Calculated properties

* aqueous-phase hydrolysis by H2O of the Si–N bond of the SiO_xN_y model cluster Si(OSiH₃)(NH₂)₂-NHSiH₃, alternative associative route rather than the lowest found, in neat water with 3 additional explicit waters: LC-ωPBE-D3(BJ)/SMD//B3LYP-D4 (remark: this method missed its lab check; ωB97M-V's Si-N barriers are far below those from measured etch rates) effective activation Gibbs energy at 25 °C (maximum rise above the lowest preceding minimum, reactants included) 78.0 kJ/mol
* 5-fold site on the GaF₃(011̄2) surface, ligand transfer F* + BCl3 → Cl* + BFCl2, which hands Cl to a top Ga atom (originally bonded to 5 F; already with 1 Cl in place of as many F), periodic surface cell, 2.01 nm² in area: rev-vdW-DF2//r2SCAN+rVV10 (remark: r2SCAN+rVV10 missed its lab check on barriers; other bonds change too) E_TS − E_intermediate 0.33 eV, energy of the TS referenced to the separated reactants -0.69 eV, activation energy of the reverse reaction, measured from an intermediate 0.27 eV
* bare (101̄0)-oriented β-Si₃N₄ surface, C atom (in a molecule with no bond to the surface; bonded to 3 H and Ga; C-Ga 1.88 Å) of intact adsorbed GaMe3, coverage = 0.76/nm2: r2SCAN on r2SCAN+rVV10 geometries (remark: partly dissociated, with a bond stretched by over 18%; at best metastable, as a reacted form is lower; less sure, as electrons probably drifted into a level that the hole pulls down) final-state Bader charge of C, including the core-hole charge -1.27 e, change in adsorbate Bader electron population from the ground state to the core-hole state (overestimates electron transfer) 0.29
* InN(0001̄)-(2×2)-In_ad, clean surface, reaction N2H4(g) → N2H3* + H* (dissociative adsorption; N2H3 goes to the In adatom and H to the N rest atom) at an adatom and the nearest rest atom (bare In and bare N), slab model with a 1.30 nm² lateral cell: transition-state theory on HSE06-D3(BJ)//r2SCAN+rVV10 (remark: r2SCAN+rVV10 missed its lab check on barriers) log10(k/s⁻¹) from the adsorbed state at 400 °C 11.1, log10(k/s⁻¹) from the adsorbed state at 550 °C 11.4, log10(k/s⁻¹) from the adsorbed state at 700 °C 11.6
* Pt(111)/monoclinic HfO₂(010)/Pt(111) stack, Pt atom (bonded to 1 H at 1.58 Å and 9 Pt at 2.68 to 3.08 Å; bonded to the added H; in the electrode's outer plane) at H on O's site (1.7 Å into the monoclinic HfO2(010) from the electrode's outer plane) in a stack: PBEsol ΔSCF on r2SCAN geometries (remark: atoms' shifts narrowly missed their lab check; one small model of the interface) defect-induced shift in the Pt 4f binding energy of the same atom 0.36 eV, ΔE_B^initial(Pt 4f) vs. the same atom without the defect 0.10 eV, core-hole screening contribution to the Pt 4f shift with respect to the same atom in the absence of the defect 0.26 eV
* amorphous In-Ga-Zn oxide (In:Ga:Zn = 1:4:1), O atom (bonded to 2 Ga and 1 Zn; 2.69 Å from the defect) at an O vacancy (charge +2; the missing O was bonded to 1 In, 1 Ga and 1 Zn; nearest metals Ga at 2.4 Å, Zn at 2.6 Å, In at 2.6 Å, Ga at 2.8 Å and Ga at 2.9 Å): r2SCAN meta-GGA (remark: not checked against measurements; a learned potential made the glass; without the cell's charged background, about 0.2 eV higher per unit of positive charge; with the core hole its sign may differ) O 1s binding energy shift without final-state effects, relative to the O average in the defect-free film -0.10 eV, initial-state contribution to the O 1s binding energy shift, referenced to the same atom with no defect present 0.55 eV
* hydroxylated MgO(111), with 13.1 bridging OH per nm², after replacing 6.6 OH per nm² by Br, reaction OH(surface) + HBr(g) → Br(surface) + H2O(g), 0.92 nm² cell: r2SCAN+rVV10 (remark: not checked against measurements; a rebuilt layer, which a real surface needn't reach) mean energy of reaction for building up this coverage from zero 0.31 eV, interval-averaged reaction energy (coverage from 3.3/nm² to the current coverage) 0.73 eV
* a 5-atom Mn cluster on bare WC(0001), ending in W, lowest heaped or upright form: r2SCAN+rVV10 shortest Mn-Mn internuclear distance in the cluster 2.69 Å, shortest distance to a surface W atom 2.65 Å, net atomic charge summed over the cluster, Bader method 0.73 e, net Hirshfeld spin moment of the cluster 12.7 Bohr magnetons, cluster–support adhesion energy, E_adh (gas-phase cluster fixed in the adsorbed geometry as reference, positive for binding) 10.59 eV
* 4H-SiC(0001) with 1 ML of OH atop the surface Si atoms, gain peak (mostly the O-H stretch of weakly hydrogen-bonded OH bonded to Mo and Si; the lower in wavenumber of 2 such) in the infrared difference spectrum (after less before, reacting groups only, field normal to the surface, 20 cm-1 line width) of the step O-H* + MoO2Cl2 → O-MoO2Cl* + HCl, computational cell 1.0 nm² in area: r2SCAN+rVV10 (remark: an idealized termination; the product may have lower forms) ν̃_harm 3574 cm^-1
* adsorbate-free hexagonal La₂O₃(0001), band of the C-H stretch of CH3 bonded to N (the 2nd highest in wavenumber of 3 such; one mode per cell) at the reacting site after the step SiMe3(NMe2) → SiMe3* + NMe2*, computational cell 1.2 nm² in area: rev-vdW-DF2 (remark: not checked against measurements; the product may have lower forms) infrared intensity I_⊥ (per cell, field perpendicular to the surface plane) 0.7 km/mol
* germanium-I, Ir substitutional (Ir_Ge), net charge -1 e: GGA-PBEsol (remark: rough, as its electronic state depends on the k-points) d_Ir–Ge (4 nearest Ge) 2.35 Å
* Sr/Hf co-substituted wurtzite AlN with cation-site fractions of 12.5% Sr and 12.5% Hf, 0 GPa, Al₃₆Sr₆Hf₆N₄₈ quasirandom supercell, single configuration, one polar domain: GGA-PBEsol (remark: the same calculation in r2SCAN+rVV10 missed its lab check) piezoelectric strain constant d33 9.7 pm/V, piezoelectric strain constant d31 -4.2 pm/V, piezoelectric strain constant d15 -4.7 pm/V, effective d33,f of a film clamped by its substrate, along c 5.98 pm/V
* interstitial O near the interface of amorphous HfO2 on amorphous InGa3Zn2O8, 6.3 Å into the amorphous InGa3Zn2O8 from interface 1, bonded to 1 Ga + 1 O at charge +1, bonded to 1 Ga + 1 In + 2 Zn at charge -2: HISS (remark: one site in one model; shallow levels aren't counted) energetically favored charge state with the Fermi level at the top of the valence band of amorphous InGa₃Zn₂O₈ 1 e, charge state of lowest formation energy at the conduction band minimum of amorphous InGa₃Zn₂O₈ -2 e
* reaction SiCl* + H* → HCl* + Si* on Si-terminated tetragonal MoSi2(112) precovered with 14.5 O per nm², slab area 1.24 × 10⁻¹⁴ cm² per cell: r2SCAN+rVV10//rev-vdW-DF2 (remark: the same calculation in rev-vdW-DF2 missed its lab check on clean surfaces' barriers; the surface itself rearranges; the layer rearranges into a higher form than its reference, and a lower one may exist; the layer has a lower arrangement that the search missed; the barrier may be too high, as the path starts above the reactants' lowest state; may include a further rebuilding of the surface) reverse barrier referenced to the products adsorbed separately 1.95 eV
* TS1 of aqueous Si-N scission by HF₂⁻ (silicon nitride modeled as the cluster Si(NH₂)₃-NH₂), 6 further explicit waters, etchant at 1 mol/L, associative path; at this point: Si-F forms: B3LYP-D4/C-PCM Si–N distance to the leaving group 1.845 Å, magnitude of the imaginary frequency ν‡ 142 cm^-1, silicon–fluorine separation along the forming bond 2.412 Å, bond angle between the attacking and departing groups 76 deg
* pristine AlAs(110), reaction As(CH3)3(g) → As(CH3)2* + CH3* (dissociative adsorption; As(CH3)2 goes to the As atom and CH3 to the Al atom) at two bonded surface atoms (bare Al and bare As), simulation box cross-sectional area: 1.36 nm2: r2SCAN+rVV10 change in outward electric dipole moment per cell on forming the activated complex from the unreacted surface 0.82 e Å, change in the outward cell dipole on forming the adsorbed products, relative to the surface before the step 0.23 e Å
* [In(C₃H₄N₂)₂(OH)(H₂O)₃]2+ in water, octahedral, singlet, ligand bound by 2 ring N, protonated at ring N ×2; ligand, in any protonation state: imidazole: ωB97M-V/SMD//B3LYP-D4 with no outer waters intrinsic atomic orbital (IAO) charge of the In atom 1.55 e, mean intrinsic atomic orbital charge per imidazole ligand 0.30 e, mean net charge per inner-sphere water molecule in the intrinsic atomic orbital basis 0.16 e, hydroxo ligand charge q(OH) from IAO population analysis -0.62 e, maximum hydrogen IAO charge 0.437 e
* the gas-phase ligand exchange In(C2H5)2(CH3) + Zn(C2H5)2 → In(C2H5)3 + Zn(C2H5)(CH3): CCSD(T)//ωB97X-D3(BJ) (remark: not checked against measurements) 298 K reaction enthalpy -3.7 kJ/mol
* fluorinated (1̄11) surface of monoclinic ZrO₂ with 18.0 F atoms per nm², ligand transfer F* + TiCl4 → Cl* + TiFCl3, which hands Cl to a top Zr atom (originally bonded to 5 F and 3 O; already with 1 Cl in place of as many F), periodic surface cell, 1.33 nm² in area: r2SCAN+rVV10 (remark: the saddle may be that of another motion; the starting surface has a lower form; the surface is metastable, as it has a lower form) zero-point vibrational energy correction to the barrier from the adsorbed state 0.01 eV, zero-point vibrational energy correction to the TS energy, with separated reactants as the zero of energy 0.02 eV
* Al₂O₃-covered Al₀.₂₅Ga₀.₇₅N(0001), N atom (bonded to 2 Al at 1.89 to 1.90 Å and 2 Ga at 1.96 to 1.97 Å; 3.2 Å from the defect's centre; 4.1 Å into the Al0.25Ga0.75N from the interface at the Ga face (0001) of Al0.25Ga0.75N) at an N vacancy (charge 0; spin moment 1 μB; 4.0 Å into the Al0.25Ga0.75N from the interface at the Ga face (0001) of Al0.25Ga0.75N) in a stack: PBEsol ΔSCF on HSE06 geometries (remark: atoms' shifts narrowly missed their lab check; one small model of the interface; the glass has partly ordered; the mean of any spin-split line) N 1s binding energy shift referenced to the average in the interior of defect-free Al₀.₂₅Ga₀.₇₅N -0.30 eV
* Zn on Ti's site in amorphous Ti38B25N37, mean over sites: r2SCAN meta-GGA (remark: not checked against measurements; a learned potential made the glass; only 2 sites gave a value; sites were chosen for an easy hop of the host's atom) ΔE‡ for the hop into a neighboring Ti vacancy 0.14 eV, vacancy-assisted diffusion activation energy measured from the Ti self-diffusion value (difference of migration barriers, less the binding to the vacancy) -1.02 eV
* melt-quenched amorphous InGaZnO₄ (quench rate 3 K/ps), O atom (bonded to 1 Ga and 2 Zn; to 1 Ga and 3 Zn without the defect; 2.46 Å from the defect) at an O vacancy (charge 0; the missing O was bonded to 2 In and 2 Zn; nearest metals In at 1.9 Å, In at 1.9 Å, Zn at 2.2 Å, Zn at 2.3 Å and Ga at 3.4 Å): r2SCAN meta-GGA (remark: such values missed their lab check; a learned potential made the glass) ¹⁷O quadrupole coupling constant (C_Q) 5.24 MHz, quadrupole asymmetry parameter η 0.58
* a-In–Ga–Zn–O with cation ratio In:Ga:Zn = 1:3:6, Zn atom (bonded to 5 O; 3.78 Å from the defect) at an O vacancy (charge +2; the missing O was bonded to 2 Ga and 1 Zn; nearest metals Ga at 1.8 Å, Zn at 1.9 Å, Ga at 2.7 Å, In at 3.1 Å and Zn at 3.1 Å): HSE06 on r2SCAN geometries (remark: such values missed their lab check; a learned potential made the glass) C_Q(⁶⁷Zn) 6.0 MHz
* the aqueous oxidation of the Si-Si bond of SiH(NH2)2-SiH3 (a cluster model of silicon-rich nitride) by H2O2, 3 further explicit waters, etchant at 1 mol/L, multistep oxidation: ωB97M-V/SMD//B3LYP-D4 (remark: this method missed its lab check; rough, as its top isn't a saddle) effective activation Gibbs energy at 25 °C (maximum rise above the lowest preceding minimum, reactants included) 59.6 kJ/mol, log10 of the Eyring rate constant per bond (s⁻¹) at 25 °C and 1 M etchant 2.4, decimal logarithm of the second-order Eyring rate coefficient per bond in dm³ mol⁻¹ s⁻¹ at 25 °C and infinite dilution 2.4